Simulation summary

According to ωB97M-V//ωB97X-D3(BJ), the WF4(SH)⁺ + F + 2e⁻ channel in electron ionization of gaseous WF5(SH) (remark: not checked against measurements) has a 0 K thermochemical threshold energy of 12.99 eV. At the PBE0-D3(BJ)//ωB97X-D3(BJ) level, the VOBr2⁺ + Br + 2e⁻ channel in electron ionization of gaseous VOBr3 (remark: not checked against measurements) shows a 0 K thermochemical threshold energy of 12.26 eV. At the CCSD(T)//ωB97X-D3(BJ) level, dissociative electron capture by gaseous RuO2H2 to give RuO2H + H⁻ (remark: not checked against measurements; some of this molecule's thresholds have a large triples correction) shows a 0 K thermochemical threshold energy of 2.31 eV. According to B2GP-PLYP-D3(BJ)//ωB97X-D3(BJ), the electron-impact fragmentation of FeI(CO) gas into the anion FeI⁻ and the cation CO⁺ (remark: not checked against measurements) has a 0 K thermochemical threshold energy of 14.39 eV. According to B2GP-PLYP-D3(BJ)//ωB97X-D3(BJ), the gas-phase dissociative electron attachment e⁻ + HfCl3(OEt) → HfCl2(OEt) + Cl⁻ (remark: not checked against measurements) has a 0 K thermochemical threshold energy of 1.82 eV. According to B2GP-PLYP-D3(BJ)//ωB97X-D3(BJ), the gas-phase reaction e + GeO2 → GeO + O⁺ + 2e (remark: not checked against measurements) has a 0 K thermochemical threshold energy of 16.60 eV. According to PBE0-D3(BJ)//ωB97X-D3(BJ), the gas-phase dissociative electron attachment e⁻ + Mo(NtBu)Cl2 → MoCl2⁻ + NtBu (remark: not checked against measurements) has a 0 K thermochemical threshold energy of 2.40 eV. At the CCSD(T)//ωB97X-D3(BJ) level, the gas-phase dissociative electron attachment e⁻ + GeH2(SMe2) → GeH2⁻ + Me2S (remark: not checked against measurements) shows a 0 K thermochemical threshold energy of -0.11 eV. According to r2SCAN-D4//ωB97X-D3(BJ), the gas-phase dissociative ionization e⁻ + In(MeCp)Me → InMe⁺ + MeCp + 2 e⁻ (remark: not checked against measurements) has a 0 K thermochemical threshold energy of 8.44 eV. According to r2SCAN-D4//ωB97X-D3(BJ), the gas-phase reaction e + SbCl5 → SbCl4 + Cl⁺ + 2e (remark: not checked against measurements) has a 0 K thermochemical threshold energy of 15.34 eV. According to PBE0-D3(BJ)//ωB97X-D3(BJ), the gas-phase dissociative electron attachment e⁻ + 4-MeOC6H4NH2 → C6H6NO (SMILES Nc1ccc([O])cc1) + CH3⁻ (parent molecule: 4-methoxyaniline) (remark: not checked against measurements) has a 0 K thermochemical threshold energy of 2.37 eV. At the r2SCAN-D4//ωB97X-D3(BJ) level, the gas-phase dissociative electron attachment e⁻ + Ti(NMe2)(OH)3 → Ti(NMe2)(OH)2⁻ + OH (remark: not checked against measurements; a ground state's spin is unsure) shows a 0 K thermochemical threshold energy of 4.67 eV. At the PBE0-D3(BJ)//ωB97X-D3(BJ) level, the gas-phase dissociative ionization e⁻ + SnH2(OMe2) → SnH2⁺ (as loosely held pieces) + Me2O + 2 e⁻ (remark: not checked against measurements) shows a 0 K thermochemical threshold energy of 8.37 eV. At the ωB97M-V//ωB97X-D3(BJ) level, the gas-phase dissociative electron attachment e⁻ + CH2FCH=CH2 → allyl⁻ + F (parent molecule: 3-fluoropropene, allyl: allyl radical) (remark: not checked against measurements) shows a 0 K thermochemical threshold energy of 3.68 eV. According to B2GP-PLYP-D3(BJ)//ωB97X-D3(BJ), the gas-phase dissociative ionization e⁻ + FeCpH(CO) → FeCp(CO) + H⁺ + 2 e⁻ (remark: not checked against measurements; spin-contaminated) has a 0 K thermochemical threshold energy of 16.19 eV. At the ωB97M-V//ωB97X-D3(BJ) level, electron-impact ion-pair formation from gas-phase SnHCl3 giving SnCl3⁺ and H⁻ (remark: not checked against measurements) shows a 0 K thermochemical threshold energy of 10.85 eV. According to CCSD(T)//ωB97X-D3(BJ), the gas-phase ion-pair formation e⁻ + Si(O)MeF → SiMeF⁺ + O⁻ + e⁻ (remark: not checked against measurements) has a 0 K thermochemical threshold energy of 13.66 eV. According to CCSD(T)//ωB97X-D3(BJ), the gas-phase DEA pathway from TaCl(OH) to the fragment anion OH⁻ and its neutral counterpart TaCl (remark: not checked against measurements; includes a large, rough spin-orbit shift; a ground state's spin is unsure) has a 0 K thermochemical threshold energy of 3.78 eV. According to r2SCAN-D4//ωB97X-D3(BJ), the WCl⁺ + Cl + 2e⁻ channel in electron ionization of gaseous WCl2 (remark: not checked against measurements; a ground state's spin is unsure) has a 0 K thermochemical threshold energy of 12.54 eV. At the r2SCAN-D4//ωB97X-D3(BJ) level, the gas-phase dissociative electron attachment e⁻ + RhOI → RhO + I⁻ (remark: not checked against measurements) shows a 0 K thermochemical threshold energy of -0.48 eV. According to B2GP-PLYP-D3(BJ)//ωB97X-D3(BJ), the gas-phase dissociative electron attachment e⁻ + FeCpH(CO) → FeCpH⁻ + CO (remark: not checked against measurements) has a 0 K thermochemical threshold energy of 0.18 eV. At the ωB97M-V//ωB97X-D3(BJ) level, the gas-phase dissociative ionization e⁻ + ZnMe(tBu) → ZnMe⁺ + tBu + 2 e⁻ (remark: not checked against measurements) shows a 0 K thermochemical threshold energy of 9.80 eV. According to ωB97M-V//ωB97X-D3(BJ), the gas-phase dissociative ionization e⁻ + HfH(NMe2)2 → HfH(NMe2)⁺ + NMe2 + 2 e⁻ (remark: not checked against measurements) has a 0 K thermochemical threshold energy of 10.27 eV. At the PBE0-D3(BJ)//ωB97X-D3(BJ) level, the gas-phase dissociative ionization e⁻ + Si(nBu)Cl2 → SiCl2⁺ + nBu + 2 e⁻ (remark: not checked against measurements) shows a 0 K thermochemical threshold energy of 11.51 eV.